DFT results

With r2SCAN+rVV10, we obtain for Au_i in orthorhombic GeAsSe (Pnna) (remark: this charge state isn't settled) a distance between Au and its nearest neighbor Se in the -2 charge state of 2.42 Å.